Computed values

HSE06 ΔSCF on r²SCAN+rVV10 geometries run on clean amorphous InGaZnO₄, surface Zn atom (bonded to 3 O, and to Cl of the adsorbate; 1.6 Å below the adsorbate-free surface's top heavy atom) beside intact adsorbed TaCl5, adsorbate coverage of 0.86 per nm² (remark: its lab check passed, but had no case like this; one small patch, and a learned potential made the glass; partly dissociated, with a bond stretched by over 18%; a bond of the surface opens) finished: core-level Zn 2p3/2 binding-energy shift (relative to the substrate's own line) = 0.22 eV